Simulation summary

B2GP-PLYP-D3(BJ)//ωB97X-D3(BJ) run on the gas-phase dissociative ionization e⁻ + PtO(OH) → PtO + OH⁺ + 2 e⁻ (remark: not checked against measurements; spin-contaminated) finished: thermodynamic threshold energy at 0 K = 16.10 eV